LaNiON in Pmmm, orthorhombic by GAM (remark: doubtful: it includes the strain energy of another functional's geometry) → E<sub>mix</sub> (ref. LaNiO<sub>2</sub> and LaNiN<sub>2</sub>, both P4/mmm) -20.90 meV atom⁻¹